Compound	Space group	Case	Functional	Result
In3GaTe3Se	Immm	+0.8% uniaxial strain along [100]	r2SCAN	longest distance from Te to its first shell of neighbours 3.139 Å; mean transverse strain -0.153 %
Au3TaS2Te2	Cmm2, orthorhombic	-	r2SCAN	longest distance from Te to its first shell of neighbours 2.750 Å
FeTe	Cmme, orthorhombic	-1.2% equibiaxial strain in (001)	rev-vdW-DF2	longest distance from Te to its first shell of neighbours 2.530 Å; strain normal to the (001) plane 0.937 %
ordered InTe0.5S0.5	Ima2, orthorhombic	+1.2% equibiaxial strain in (001)	PBEsol	longest distance from Te to its first shell of neighbours 2.824 Å; strain normal to the (001) plane -0.810 %
FeCoTe2	Imm2, orthorhombic	+2.4% equibiaxial strain in (001)	PBEsol	longest distance from Te to its first shell of neighbours 2.682 Å; strain normal to the (001) plane -1.845 %
VPtTe4	P2/m, monoclinic	-1% equibiaxial strain in (001)	PBE+D3(BJ)	longest distance from Te to its first shell of neighbours 2.744 Å; strain normal to the (001) plane 1.087 %
Ge2Bi2Te5	Cm, monoclinic	-2% equibiaxial strain in (010)	PBEsol	longest distance from Te to its first shell of neighbours 3.173 Å; strain normal to the (010) plane 0.153 %
BiSbSeTe2	Cm, monoclinic	+1.5% equibiaxial strain in (001)	r2SCAN+D3(BJ)	longest distance from Te to its first shell of neighbours 3.211 Å; strain normal to the (001) plane -1.051 %